DFT results

| crystal | space group | case | theory | result |
|---|---|---|---|---|
| Mo3Te4 | R-3 | temperature: 300 | Boltzmann equation in PET-MAD, on a structure that the potential relaxed and DFT didn't | MLIP-predicted mean relative line width of the phonon modes at 300 K from the Peierls-Boltzmann equation 1.82 %; off-diagonal fraction κ_OD/κ_L at 300 K (phonon Boltzmann transport, MLFF) 2.98 %; relative contribution of four-phonon processes to the scattering of heat-carrying modes at 300 K, from the Boltzmann transport equation with a machine-learned potential 10.8 %; phonon mean free path at which the normalized cumulative κ_L reaches 0.5 (BTE with an MLFF, T = 300 K) 66.6 nm |
| AgHg2GaS4 | I-42m | temperature: 300 | Boltzmann equation in PET-MAD, on a structure that the potential relaxed and DFT didn't | MLIP-predicted mean relative line width of the phonon modes at 300 K from the Peierls-Boltzmann equation 9.43 % |